Calculated properties

[r2SCAN meta-GGA] BaPb2 (space group Pnma): calculated density = 7.868 g/cm³, average nearest-neighbour interatomic distance = 3.280 Å, lattice parameter a = 10.07 Å, unit cell dimension b = 7.385 Å, cell length c = 12.53 Å, average of the 3 shortest interatomic distances from the Pb site = 3.113 Å
[r2SCAN meta-GGA] Ir5CuAl4 (space group P4/mmm): calculated density = 14.15 g/cm³, average nearest-neighbour interatomic distance = 2.555 Å, lattice parameter a = 2.985 Å, cell length c = 14.92 Å, average Ir-site bond length (first coordination sphere) = 2.735 Å
[r2SCAN meta-GGA] La6Ge2SeS3 (space group C2): calculated density = 5.703 g/cm³, average nearest-neighbour interatomic distance = 3.009 Å, lattice parameter a = 7.437 Å, unit cell dimension b = 12.85 Å, cell length c = 7.436 Å, β (conventional cell) = 109.0 degrees
[r2SCAN meta-GGA] HfIn (space group P2_1/m): calculated density = 11.27 g/cm³, average nearest-neighbour interatomic distance = 3.054 Å, lattice parameter a = 3.116 Å, unit cell dimension b = 5.187 Å, cell length c = 5.350 Å, β (conventional cell) = 90.02 degrees